Calculated properties

compound & space group & theory & Voigt–Reuss–Hill shear modulus [GPa] & Hill Young's modulus E$_{H}$ [GPa] & single-crystal elastic constant C11 [GPa] & single-crystal elastic constant C12 [GPa] & single-crystal elastic constant C13 [GPa] & single-crystal elastic constant C33 [GPa] \\
\hline
CoMnNbSc & P4mm, No. 99 & PET-OMat-S (machine-learned potential) & 59.71 & 157.3 & 269.5 & 100.0 & 76.63 & 248.2 \\